When a slab model of the (001) surface of Cu2Y3Mg4 (slab thickness of about 8 Å, indexed in the ordered cell, Y atoms nearest the surface replaced with Lu) is calculated with r2SCAN meta-GGA (remark: doubtful), the electronic density of states near the Fermi level (within about 0.2 eV) is 0.626 states/eV per atom.